We ran r2SCAN+U+rVV10 on monoclinic chromium trichloride and found that its in-plane hole mass is 3.3 mₑ, its valence band DOS mass is 2.8 mₑ, its valence band effective density of states Nv at 300 K is 1.2e+20 cm⁻³, its VB1–VB2 splitting in the spin channel of the VBM is 0.07 eV and its absolute energy difference between the majority- and minority-spin VBMs is 0.47 eV.

When CoMn2O6 in C2/m, monoclinic is calculated with r2SCAN+U+rVV10, the in-plane hole mass is 2.9 mₑ, the valence band DOS mass is 2.7 mₑ, the valence band effective density of states Nv at 300 K is 1.1e+20 cm⁻³, the VB1–VB2 splitting in the spin channel of the VBM is 0.07 eV and the absolute energy difference between the majority- and minority-spin VBMs is 0.23 eV.

We ran r2SCAN+U+rVV10 on BaMnGe2Cl8 in P-1, triclinic and found that its in-plane hole mass is 8.4 mₑ, its valence band DOS mass is 5.5 mₑ, its valence band effective density of states Nv at 300 K is 3.2e+20 cm⁻³, its VB1–VB2 splitting in the spin channel of the VBM is 0.11 eV and its absolute energy difference between the majority- and minority-spin VBMs is 0.19 eV.

We ran r2SCAN+rVV10 on BiCmI6 in C2, monoclinic and found that its in-plane hole mass is 2.6 mₑ, its valence band DOS mass is 2.0 mₑ, its valence band effective density of states Nv at 300 K is 7.3e+19 cm⁻³, its VB1–VB2 splitting in the spin channel of the VBM is 0.00 eV and its absolute energy difference between the majority- and minority-spin VBMs is 0.14 eV.

We ran r2SCAN+rVV10 on NaGeVS3 in P2_1/m, monoclinic and found that its in-plane hole mass is 0.98 mₑ, its valence band DOS mass is 1.0 mₑ, its valence band effective density of states Nv at 300 K is 2.6e+19 cm⁻³, its VB1–VB2 splitting in the spin channel of the VBM is 0.39 eV and its absolute energy difference between the majority- and minority-spin VBMs is 0.12 eV.

When Co5FeO12 in C2/m, monoclinic is calculated with r2SCAN+U+rVV10, the in-plane hole mass is 2.6 mₑ, the valence band DOS mass is 3.8 mₑ, the valence band effective density of states Nv at 300 K is 1.9e+20 cm⁻³, the VB1–VB2 splitting in the spin channel of the VBM is 0.09 eV and the absolute energy difference between the majority- and minority-spin VBMs is 0.11 eV.

When AgV2F12 in P-1, triclinic is calculated with r2SCAN+rVV10, the in-plane hole mass is 32 mₑ, the valence band DOS mass is 15 mₑ, the valence band effective density of states Nv at 300 K is 1.5e+21 cm⁻³, the VB1–VB2 splitting in the spin channel of the VBM is 0.38 eV and the absolute energy difference between the majority- and minority-spin VBMs is 0.06 eV.

When PuIBrCl in Imm2, orthorhombic is calculated with r2SCAN+rVV10, the in-plane hole mass is 7.0 mₑ, the valence band DOS mass is 7.1 mₑ, the valence band effective density of states Nv at 300 K is 4.7e+20 cm⁻³, the VB1–VB2 splitting in the spin channel of the VBM is 0.09 eV and the absolute energy difference between the majority- and minority-spin VBMs is 1.32 eV.